Simulation summary

According to HSE, a Si substitutional on Se (Si_Se) in wurtzite cadmium selenide has a distance from the Si atom to its nearest neighbour, Se (charge +4) of 2.47 Å, a displacement of the Si atom from the lattice site (charge +4) of 3.23 Å, a distance from the Si atom to its nearest neighbour, Se (charge +3) of 2.33 Å, a displacement of the Si atom from the lattice site (charge +3) of 2.06 Å, a distance from the Si atom to its nearest neighbour, Se (charge +2) of 2.39 Å and a displacement of the Si atom from the lattice site (charge +2) of 1.93 Å.
According to r2SCAN+rVV10, Si in an interstitial position (Si_i) in α-arsenic triselenide has a distance from the Si atom to its nearest neighbour, Se (charge +2) of 2.27 Å and a distance from the Si atom to its nearest neighbour, Se (charge 0) of 2.27 Å.
At the HSE level, Si on Ge's site in α-GeSe [Pnma] shows a distance from the Si atom to its nearest neighbour, Se (charge 0) of 2.42 Å and a displacement of the Si atom from the lattice site (charge 0) of 0.08 Å.